Computed values

1. an isolated pair of neutral Rh and Xe atoms, lowest electronic state found, classical scattering by the repulsive part of the potential, by centre-of-mass energy: scalar-relativistic r2SCAN (remark: not checked against measurements) cross section for momentum transfer at an energy of 100 eV 5.40 Å², cross section for momentum transfer at an energy of 300 eV 3.54 Å², cross section for momentum transfer at an energy of 1000 eV 2.00 Å², cross section for momentum transfer at an energy of 3000 eV 1.08 Å²
2. an isolated pair of neutral Cl and Pd atoms, lowest electronic state found, classical scattering by the repulsive part of the potential, by centre-of-mass energy: scalar-relativistic PBE0 (remark: not checked against measurements) cross section for momentum transfer at an energy of 100 eV 3.74 Å², cross section for momentum transfer at an energy of 300 eV 2.35 Å², cross section for momentum transfer at an energy of 1000 eV 1.27 Å², cross section for momentum transfer at an energy of 3000 eV 0.617 Å²
3. an isolated pair of neutral Al and Ag atoms, lowest electronic state found, classical scattering by the repulsive part of the potential, by centre-of-mass energy: scalar-relativistic ωB97M-V (remark: not checked against measurements) cross section for momentum transfer at an energy of 100 eV 3.67 Å², cross section for momentum transfer at an energy of 300 eV 2.25 Å², cross section for momentum transfer at an energy of 1000 eV 1.12 Å², cross section for momentum transfer at an energy of 3000 eV 0.536 Å²
4. isolated S⁰–Cl⁰ atom pair, lowest state found, classical two-body scattering using the repulsive portion of V(R), COM collision energy: scalar-relativistic MP2 (remark: not checked against measurements) cross section for momentum transfer at an energy of 100 eV 3.26 Å², cross section for momentum transfer at an energy of 300 eV 1.84 Å², cross section for momentum transfer at an energy of 1000 eV 0.800 Å², cross section for momentum transfer at an energy of 3000 eV 0.342 Å²
5. an isolated pair of neutral K and Sb atoms, lowest electronic state found, classical scattering by the repulsive part of the potential, by centre-of-mass energy: scalar-relativistic LDA (remark: not checked against measurements) cross section for momentum transfer at an energy of 100 eV 4.71 Å², cross section for momentum transfer at an energy of 300 eV 2.79 Å², cross section for momentum transfer at an energy of 1000 eV 1.42 Å², cross section for momentum transfer at an energy of 3000 eV 0.696 Å²
6. isolated F⁰–S⁰ atom pair, lowest state found, classical two-body scattering using the repulsive portion of V(R), COM collision energy: scalar-relativistic MP2 (remark: not checked against measurements) cross section for momentum transfer at an energy of 100 eV 2.05 Å², cross section for momentum transfer at an energy of 300 eV 1.23 Å², cross section for momentum transfer at an energy of 1000 eV 0.526 Å², cross section for momentum transfer at an energy of 3000 eV 0.210 Å²
7. isolated Cu⁰–Rb⁰ atom pair, lowest state found, classical two-body scattering using the repulsive portion of V(R), COM collision energy: scalar-relativistic PBE0 (remark: not checked against measurements) cross section for momentum transfer at an energy of 100 eV 3.82 Å², cross section for momentum transfer at an energy of 300 eV 2.39 Å², cross section for momentum transfer at an energy of 1000 eV 1.36 Å², cross section for momentum transfer at an energy of 3000 eV 0.705 Å²
8. isolated Zn⁰–Cs⁰ atom pair, lowest state found, classical two-body scattering using the repulsive portion of V(R), COM collision energy: scalar-relativistic r2SCAN (remark: not checked against measurements) cross section for momentum transfer at an energy of 100 eV 4.68 Å², cross section for momentum transfer at an energy of 300 eV 2.91 Å², cross section for momentum transfer at an energy of 1000 eV 1.63 Å², cross section for momentum transfer at an energy of 3000 eV 0.860 Å²
9. an isolated pair of neutral Mg and Cs atoms, lowest electronic state found, classical scattering by the repulsive part of the potential, by centre-of-mass energy: scalar-relativistic PBE0 (remark: not checked against measurements) cross section for momentum transfer at an energy of 100 eV 4.35 Å², cross section for momentum transfer at an energy of 300 eV 2.40 Å², cross section for momentum transfer at an energy of 1000 eV 1.19 Å², cross section for momentum transfer at an energy of 3000 eV 0.556 Å²
10. an isolated pair of neutral N and Y atoms, lowest electronic state found, classical scattering by the repulsive part of the potential, by centre-of-mass energy: scalar-relativistic CCSD(T) (remark: not checked against measurements) cross section for momentum transfer at an energy of 100 eV 2.54 Å², cross section for momentum transfer at an energy of 300 eV 1.54 Å², cross section for momentum transfer at an energy of 1000 eV 0.724 Å², cross section for momentum transfer at an energy of 3000 eV 0.318 Å²
11. isolated B⁰–Ag⁰ atom pair, lowest state found, classical two-body scattering using the repulsive portion of V(R), COM collision energy: scalar-relativistic CCSD(T) (remark: not checked against measurements) cross section for momentum transfer at an energy of 100 eV 2.35 Å², cross section for momentum transfer at an energy of 300 eV 1.39 Å², cross section for momentum transfer at an energy of 1000 eV 0.643 Å², cross section for momentum transfer at an energy of 3000 eV 0.277 Å²
12. isolated I⁰–Pt⁰ atom pair, lowest state found, classical two-body scattering using the repulsive portion of V(R), COM collision energy: scalar-relativistic MP2 (remark: not checked against measurements; less sure, as one determinant describes the pair poorly) cross section for momentum transfer at an energy of 3000 eV 1.26 Å²
13. isolated Al⁰–Pd⁰ atom pair, lowest state found, classical two-body scattering using the repulsive portion of V(R), COM collision energy: scalar-relativistic MP2 (remark: not checked against measurements) cross section for momentum transfer at an energy of 100 eV 3.59 Å², cross section for momentum transfer at an energy of 300 eV 2.21 Å², cross section for momentum transfer at an energy of 1000 eV 1.10 Å², cross section for momentum transfer at an energy of 3000 eV 0.529 Å²
14. isolated N⁰–Re⁰ atom pair, lowest state found, classical two-body scattering using the repulsive portion of V(R), COM collision energy: scalar-relativistic r2SCAN (remark: not checked against measurements) cross section for momentum transfer at an energy of 100 eV 2.63 Å², cross section for momentum transfer at an energy of 300 eV 1.66 Å², cross section for momentum transfer at an energy of 1000 eV 0.862 Å², cross section for momentum transfer at an energy of 3000 eV 0.413 Å²
15. isolated Fe⁰–I⁰ atom pair, lowest state found, classical two-body scattering using the repulsive portion of V(R), COM collision energy: scalar-relativistic MP2 (remark: not checked against measurements; less sure, as one determinant describes the pair poorly) cross section for momentum transfer at an energy of 100 eV 4.51 Å², cross section for momentum transfer at an energy of 300 eV 2.84 Å², cross section for momentum transfer at an energy of 1000 eV 1.51 Å²
16. isolated Ar⁰–W⁰ atom pair, lowest state found, classical two-body scattering using the repulsive portion of V(R), COM collision energy: scalar-relativistic LDA (remark: not checked against measurements) cross section for momentum transfer at an energy of 100 eV 4.22 Å², cross section for momentum transfer at an energy of 300 eV 2.60 Å², cross section for momentum transfer at an energy of 1000 eV 1.40 Å², cross section for momentum transfer at an energy of 3000 eV 0.723 Å²